Simulation summary

Calculations on a surface Ge atom (bonded to H and 2 Ge, and to C of the adsorbate; 1.5 Å below the adsorbate-free surface's top heavy atom) beside reacted hexafluorobutadiene (inserted into a surface Ge-Si bond) on Si0.5Ge0.5(100) surface with OH bound to the Si atom and H to the Ge atom of each dimer, on alternating sides of the row (coverage 0.82 per nm²) with r2SCAN+rVV10 (remark: one random arrangement of the alloy; other products may be lower) yield a bonded Ge–H distance of 1.54 Å, a shortest Ge–Ge bond of 2.42 Å, a max. Ge-Ge bond distance of 2.44 Å and a germanium–carbon bond distance to the adsorbate of 2.06 Å.